According to rev-vdW-DF2, atomic hydrogen incorporated interstitially just below the (111)-oriented Mo surface (H in its lowest-energy position at 2.15–4.3 Å depth, 1.9 atoms nm⁻²) has a H solution energy relative to half a gas-phase H2 molecule (negative if exothermic) of 0.49 eV.

At the BEEF-vdW on rescaled rev-vdW-DF2 geometries level, N_i below the Mo/Si-terminated tetragonal MoSi2(110) surface (subsurface interstitial) (N areal density 1.9 nm⁻², energetically preferred site in the top 2.15 Å of the solid) (remark: the same calculation in rev-vdW-DF2 missed its lab check on pure metals; a host atom moved far off its site) shows an energy of absorption per N atom from NH3 gas with release of 3/2 H2 gas (negative if exothermic) of 1.87 eV and a ΔE relative to on-surface N of 2.22 eV.

At the rev-vdW-DF2 level, atomic sulfur incorporated interstitially just below the (110)-oriented W surface (S in its lowest-energy position at 2.15–4.3 Å depth, 1.8 atoms nm⁻²) (remark: this method missed its lab check on pure metals; metastable, as a structure with a displaced host atom lies over 1 eV lower) shows an absorption energy E_abs (S from gaseous H2S minus H2, negative values exothermic) of 6.08 eV and a ΔE relative to on-surface S of 9.23 eV.

According to rev-vdW-DF2, subsurface interstitial B under the ferromagnetic Ni(111) surface (B in its lowest-energy position at 2.15–4.3 Å depth, 2.1 atoms nm⁻²) (remark: this method missed its lab check on pure metals) has an energy of absorption per B atom from BH3 gas with release of 3/2 H2 gas (negative if exothermic) of -0.82 eV and a ΔE relative to on-surface B of -0.24 eV.

At the BEEF-vdW on rescaled rev-vdW-DF2 geometries level, S incorporated interstitially just under the mixed Al–Ru termination of RuAl(110) (S areal density 1.3 nm⁻², energetically preferred site in the top 2.15 Å of the solid) (remark: the same calculation in rev-vdW-DF2 missed its lab check on pure metals; metastable, as a structure with a displaced host atom lies over 1 eV lower) shows an absorption energy E_abs (S from gaseous H2S minus H2, negative values exothermic) of 3.08 eV and a ΔE relative to on-surface S of 5.08 eV.

At the BEEF-vdW on rescaled rev-vdW-DF2 geometries level, Si-terminated PtSi(011) with subsurface interstitial P (b < a < c setting, P coverage 1.3 nm⁻², lowest-energy site 2.37–4.73 Å deep) (remark: the same calculation in rev-vdW-DF2 missed its lab check on pure metals; metastable, as a structure with a displaced host atom lies lower) shows an energy of absorption per P atom from PH3 gas with release of 3/2 H2 gas (negative if exothermic) of 2.94 eV and a ΔE relative to on-surface P of 3.17 eV.

At the r2SCAN+rVV10 on rescaled rev-vdW-DF2 geometries level, subsurface interstitial B under the Si-terminated ZrSi2(021) surface (axes c < a < b, 1.6 B atoms/nm², most stable site up to 2.58 Å deep) (remark: the same calculation in rev-vdW-DF2 missed its lab check on pure metals; metastable, as a structure with a displaced host atom lies lower) shows an energy of absorption per B atom from BH3 gas with release of 3/2 H2 gas (negative if exothermic) of 0.21 eV and a ΔE relative to on-surface B of 0.96 eV.

According to BEEF-vdW on rescaled rev-vdW-DF2 geometries, subsurface interstitial B under the Nb(110) surface (1.6 B atoms/nm², most stable site up to 2.15 Å deep) (remark: the same calculation in rev-vdW-DF2 missed its lab check on pure metals) has an energy of absorption per B atom from BH3 gas with release of 3/2 H2 gas (negative if exothermic) of -0.99 eV and a ΔE relative to on-surface B of -0.30 eV.

At the r2SCAN+rVV10 on rescaled rev-vdW-DF2 geometries level, atomic fluorine incorporated interstitially just below the (10-10)-oriented Ru surface (F areal density 1.4 nm⁻², energetically preferred site in the top 2.15 Å of the solid) (remark: the same calculation in rev-vdW-DF2 missed its lab check on pure metals; a host atom moved far off its site) shows an absorption energy of fluorine with respect to gaseous HF minus half a molecule of H2 (negative values are exothermic) of 4.25 eV and a ΔE relative to on-surface F of 5.06 eV.

At the BEEF-vdW on rescaled rev-vdW-DF2 geometries level, subsurface interstitial B under the Ir(100) surface (1.7 B atoms/nm², most stable site 2.15 to 4.3 Å deep) (remark: the same calculation in rev-vdW-DF2 missed its lab check on pure metals; the real surface reconstructs, unlike this one) shows an energy of absorption per B atom from BH3 gas with release of 3/2 H2 gas (negative if exothermic) of -0.39 eV and a ΔE relative to on-surface B of 1.83 eV.

At the rev-vdW-DF2 level, atomic sulfur incorporated interstitially just below the (111)-oriented Pd surface (S in its lowest-energy position at 2.15–4.3 Å depth, 1.7 atoms nm⁻²) (remark: this method missed its lab check on pure metals) shows an absorption energy E_abs (S from gaseous H2S minus H2, negative values exothermic) of 0.35 eV and a ΔE relative to on-surface S of 2.27 eV.

At the rev-vdW-DF2 level, subsurface interstitial O under the Ni/Si-terminated NiSi(010) surface (axes b < a < c, 1.7 O atoms/nm², most stable site up to 2.15 Å deep) (remark: this method missed its lab check on pure metals) shows an absorption energy E_abs (O from gaseous H2O minus H2, negative values exothermic) of 1.69 eV and a ΔE relative to on-surface O of 2.85 eV.

At the BEEF-vdW on rescaled rev-vdW-DF2 geometries level, subsurface interstitial F under the N-terminated ε-TaN(10-11) surface (1.2 F atoms/nm², most stable site 2.15 to 4.3 Å deep) (remark: the same calculation in rev-vdW-DF2 missed its lab check on pure metals) shows an absorption energy of fluorine with respect to gaseous HF minus half a molecule of H2 (negative values are exothermic) of 1.63 eV and a ΔE relative to on-surface F of 4.08 eV.

At the RPBE on rescaled rev-vdW-DF2 geometries level, subsurface interstitial B under the Al-terminated NiAl(100) surface (1.5 B atoms/nm², most stable site up to 2.15 Å deep) (remark: the same calculation in rev-vdW-DF2 missed its lab check on pure metals; the clean slab may be magnetic; a host atom moved far off its site; metastable, as a structure with a displaced host atom lies lower) shows an energy of absorption per B atom from BH3 gas with release of 3/2 H2 gas (negative if exothermic) of 0.90 eV.

At the rev-vdW-DF2 level, subsurface interstitial S under the Si-terminated Mo3Si(110) surface (1.5 S atoms/nm², most stable site up to 2.15 Å deep) (remark: this method missed its lab check on pure metals; a host atom moved far off its site; metastable, as a structure with a displaced host atom lies lower) shows an absorption energy E_abs (S from gaseous H2S minus H2, negative values exothermic) of 2.59 eV and a ΔE relative to on-surface S of 4.44 eV.

According to r2SCAN+rVV10 on rescaled rev-vdW-DF2 geometries, Sc-terminated ScSi(010) with subsurface interstitial S (lattice axes ordered c < a < b, 1.7 S/nm², most favourable site in the 2.15–4.3 Å subsurface region) (remark: the same calculation in rev-vdW-DF2 missed its lab check on pure metals; metastable, as a structure with a displaced host atom lies over 1 eV lower) has an absorption energy E_abs (S from gaseous H2S minus H2, negative values exothermic) of 0.50 eV and a ΔE relative to on-surface S of 2.79 eV.